DFT results

According to RPBE-D3//r2SCAN+rVV10, HI adsorbed on Si(100)-(2×1), with one H on each dimer atom (coverage 0.85 per nm², intact) (remark: not checked against measurements) has an adsorption energy (negative if bound) of -0.18 eV.